Ta2Nb4Si5 (C2/c, No. 15), neutral niobium-on-tantalum antisite (Nb_Ta), 44-atom cell by r2SCAN → average nearest-neighbor outward relaxation at the defect site 0.000 Å, maximum host-atom displacement 0.009 Å
cadmium metagermanate (C2/c, No. 15), (001)-oriented surface, 10.5 Å film by PBEsol → ionization potential (IP) 6.63 eV
La6BiSb3Te2 (P-1, No. 2), potassium substitutional on lanthanum (K_La) (next to 1 Bi, 3 Sb and 2 Te), 1 in 18 by r2SCAN → energy of substitution 1.52 eV
Ag3Cu2 (P4/mmm, No. 123), (101)-oriented surface, 11.1 Å film by HISS → calculated energy band gap 0.00 eV
WRu2Al (P4/mmm, No. 123), (110)-oriented surface, 8.4 Å film by vdW-DF2 → vacuum work function 4.68 eV
rock-salt calcium oxide (Fm-3m, No. 225) by DD-r²SCANH → calculated energy band gap 6.74 eV [lab value: band gap 7.0 eV]
RhCu2Al4 (Cmmm, No. 65), neutral aluminum monovacancy (V_Al) (12-fold site), 42-atom cell by r²SCAN+D3(BJ)-ATM → density of states within about 0.4 eV of the Fermi energy 0.247 states/eV per atom
wurtzite indium nitride, manganese substitutional on indium (Mn_In), 4.17% Mn by HSE06 (remark: doubtful) → calculated max. energy gap near EF 0.497 eV [lab value: undoped InN (P63mc): band gap 0.7 eV (approximate)]
Y3Zn4Al7 (P-1, No. 2), neutral yttrium-on-aluminum antisite (Y_Al) (next to 5 Al, 2 Y and 3 Zn), 28-atom cell by vdW-DF-cx → density of states within about 0.4 eV of the Fermi energy 0.404 states/eV per atom
ZrNb2Al (P4/mmm), Sn substituting for Al, 1 in 8 by LDA → density of states within about 0.4 eV of the Fermi energy 0.944 states/eV per atom
Ag3Cu2InSn2 (Pm, No. 6), gold substitutional on silver (Au_Ag) (next to 2 Ag, 4 Cu, 2 In and 3 Sn), 1 in 12 by HISS → density of states within about 0.4 eV of the Fermi energy 0.241 states/eV per atom
W2SeTe3 (Pm, No. 6) by r²SCAN+rVV10 → density of states within about 0.2 eV of the Fermi energy 0.173 states/eV per atom
WSTe (R3m), sheet, 1 layer by HISS → calculated Eg^dir 2.233 eV, harmonic average of the effective mass of holes over crystal directions 2.561 mₑ
Zr5CoPb3 (P63/mcm, No. 193) by LDA → density of states within about 0.4 eV of the Fermi energy 0.905 states/eV per atom
InAu2Sb (Cm, No. 8) by r2SCAN (remark: doubtful) → density of states within about 0.4 eV of the Fermi energy 0.335 states/eV per atom
Ti4BN2 (Cmcm, No. 63), selenium substitutional on boron (Se_B), 1 in 6 by HSE06 → density of states within about 0.4 eV of the Fermi energy 0.291 states/eV per atom